{"formula": "NaLuSb2O6", "sg": "R3", "xc": "r2SCAN", "ΔEf [eV atom⁻¹]": -2.08}
{"formula": "TlCdRhCl6", "sg": "P312", "case": "under biaxial strain of -1% in the (10-10) plane", "xc": "PET-OMAD-S (machine-learned potential)", "cell volume per atom [A^3/atom]": 27.2}